Computed values

Calculations on MgScCu2 in P4/mmm with DFT-r2SCAN yield a ρ(300 K) of 12 μΩ·cm.
Calculations on LaCu2AsP in I4mm with DFT-PBEsol yield a ρ(300 K) of 28 μΩ·cm.
With DFT-r2SCAN, we obtain for CoCuAl5 in Cm a ρ(300 K) of 19 μΩ·cm.
With DFT-r2SCAN, we obtain for SrTiPd2Al in I-4m2 (cell parameters taken from SrScPd2Al) a ρ(300 K) of 113 μΩ·cm.